Simulation summary

Task: estimate the r2SCAN result for an O atom (bonded to 1 In, 1 Ga and 1 Zn; 2.62 Å from the defect) at an O vacancy holding one H (charge -1; as H on metal; the missing O was bonded to 2 Ga and 1 Zn; nearest metals In at 2.0 Å, In at 2.1 Å, In at 2.4 Å, Ga at 2.8 Å and Ga at 3.5 Å) in amorphous InGaZnO4 (remark: such values missed their lab check; a learned potential made the glass; it may ionize in a larger cell; metals trap two of the electrons, and in HSE06 such forms are almost never as stable as charge +1).
Answer: ¹⁷O NMR quadrupolar coupling parameter C_Q 6.16 MHz and quadrupole asymmetry parameter η 0.20

Q: What does LAK on r2SCAN geometries give for an O atom (bonded to 2 Ga and 2 Zn; 2.81 Å from the defect) at interstitial H (charge -1; as H on metal; nearest metals Zn at 1.6 Å, In at 2.1 Å, Ga at 2.4 Å, Ga at 3.1 Å and Ga at 3.2 Å) in a-In–Ga–Zn–O with cation ratio In:Ga:Zn = 1:3:2 (remark: such values missed their lab check; a learned potential made the glass; usually not the lowest form at this charge; includes a lasting rearrangement of the glass)?
A: The ¹⁷O NMR quadrupolar coupling parameter C_Q is -2.80 MHz.